Computed values

With r²SCAN on HSE06 geometries, we obtain for a vacancy of In in bixbyite In2O3 (space group Ia-3) (charge +2, spin 3/2, on the In site with 6 O at a mean 2.19 Å, about C2 symmetry, nucleus: In with 6 O at 2.12 to 2.47 Å, 4.16 Å from the atom with the most spin, mean of 2 alike) (remark: a lower, rearranged state exists; the state is in doubt; the ground state is unsure; the isotropic part lacks core polarization) an isotropic ¹¹⁵In hyperfine coupling a of -13.1 MHz and an axial ¹¹⁵In hyperfine coupling b (A∥ = a + 2b) of 0.16 MHz.
With r²SCAN on HSE06 geometries, we obtain for a vacancy of Zn in InGaZnO4 (space group P2/m) (Ga and Zn ordered in rows, charge -1, spin 1/2, about Cs symmetry, nucleus: In with 6 O at 2.14 to 2.21 Å, 3.98 Å from the atom with the most spin) (remark: this charge is never the stable one; the isotropic part lacks core polarization) an isotropic ¹¹⁵In hyperfine coupling a of -17.1 MHz and an axial ¹¹⁵In hyperfine coupling b (A∥ = a + 2b) of -0.17 MHz.